With DFT-HSE06, we obtain for $\mathrm{Ba_{La}}$ (12-fold site) in La$_{2}$Sn$_{5}$ (P2/m) (1 in every 8 substituted) an electronic density of states near the Fermi level (within about 0.4 eV) of 0.411 states/eV per atom.

With DFT-r2SCAN, we obtain for AgAu$_{5}$In$_{2}$ (C2) a volumetric mass density of 14.90 g/cm3, a ⟨d$_{NN}$⟩ of 2.888 angstrom, a cell parameter a of 6.031 angstrom, a cell length b of 16.91 angstrom, a cell parameter along the c axis of 5.778 angstrom and a β (conventional cell) of 91.10 °.

Calculations on the (100) surface plane of ScAgGa (Immm) (d$_{slab}$ = 4.5 Å) with DFT-PBEsol yield a WF of 4.24 eV.

With DFT-r2SCAN, we obtain for $\mathrm{Ge_{Co}}$ in Co$_{2}$HfSi$_{2}$ (I4/mmm) (1 in every 10 substituted) a cell parameter a of 3.699 angstrom, a cell parameter along the c axis of 9.711 angstrom, an average bond length at the dopant site (4 nearest neighbors) of 2.389 angstrom and a change in average atomic volume of 1.675 %.

With DFT-HSE06, we obtain for $\mathrm{Ni_{Co}}$ (3-fold site) in CoAg (P$\bar{3}$m1) (x_Ni = 25%) (remark: doubtful: the run may have ended in a false, metastable or unconverged electronic or spin state) an electronic density of states near the Fermi level (within about 0.4 eV) of 0.366 states/eV per atom, a spin polarisation of the electronic states near the Fermi level of -37.39 %, a net spin magnetization integrated over the cell of 7.081 μ_B and a largest local spin magnetic moment μ$_{spin}$ of 2.189 μ_B.

With WC, we obtain for Ta$_{2}$PtAl$_{3}$ (P6$_{3}$/mmc) an electronic density of states near the Fermi level (within about 0.4 eV) of 0.386 states/eV per atom.

Calculations on $\mathrm{Sc_{Ba}}$ (10-fold site) in barium iridium trioxide (C2/c) (1 in every 6 substituted) with DFT-r2SCAN yield an electronic density of states near the Fermi level (within about 0.4 eV) of 0.553 states/eV per atom.

With DFT-r2SCAN, we obtain for the (001) surface plane of potassium hexabromoosmate(IV) (C2/m) (d$_{slab}$ = 17.8 Å) a surface formation energy of 0.08 J/m2.